compound, symmetry, theory, result
ZrPt2Al4, Pnma, r2SCAN, mean net atomic charge of Zr from Bader analysis 1.43 e; mean net atomic charge of Pt from Bader analysis -4.02 e; mean net atomic charge of Al from Bader analysis 1.65 e
CrNiRh2, I4/mmm, r2SCAN, mean net atomic charge of Cr from Bader analysis 0.97 e; mean net atomic charge of Ni from Bader analysis 0.04 e; mean net atomic charge of Rh from Bader analysis -0.50 e
ordered La3In0.5Ga0.5, P4/mmm, r2SCAN, mean net atomic charge of La from Bader analysis 0.56 e; mean net atomic charge of In from Bader analysis -1.71 e; mean net atomic charge of Ga from Bader analysis -1.68 e
RaSr2O3, P-3m1, r2SCAN, mean net atomic charge of Ra from Bader analysis 1.50 e; mean net atomic charge of Sr from Bader analysis 1.54 e; mean net atomic charge of O from Bader analysis -1.53 e
Hg2VO3(AsO4), Cm, r2SCAN, mean net atomic charge of Hg from Bader analysis 1.24 e; mean net atomic charge of V from Bader analysis 2.28 e; mean net atomic charge of As from Bader analysis 2.85 e; mean net atomic charge of O from Bader analysis -1.09 e
Au2BiAs, R-3m, r2SCAN, mean net atomic charge of Au from Bader analysis -0.40 e; mean net atomic charge of Bi from Bader analysis 0.72 e; mean net atomic charge of As from Bader analysis 0.08 e
Ca2NiZn2P3, P63/mmc, r2SCAN, mean net atomic charge of Ca from Bader analysis 1.43 e; mean net atomic charge of Ni from Bader analysis -0.22 e; mean net atomic charge of Zn from Bader analysis 0.63 e; mean net atomic charge of P from Bader analysis -1.30 e
In2USnTe4, P2/m, r2SCAN+rVV10, mean net atomic charge of In from Bader analysis 0.57 e; mean net atomic charge of U from Bader analysis 1.67 e; mean net atomic charge of Sn from Bader analysis 0.69 e; mean net atomic charge of Te from Bader analysis -0.87 e